First-principles data

LAK on r²SCAN geometries predicts that an O atom (bonded to 1 In, 1 Ga and 1 Zn; 2.51 Å from the defect) at interstitial H (charge +1; as a hydroxyl; nearest metals Ga at 2.6 Å, In at 2.8 Å, Ga at 2.9 Å, Zn at 3.0 Å and Zn at 3.4 Å) in a-InGaZnO4 at a low density of 4.75 g/cm³ (remark: such values missed their lab check; a learned potential made the glass) has a ¹⁷O quadrupole coupling C_Q (eQV_zz/h) of 3.51 MHz.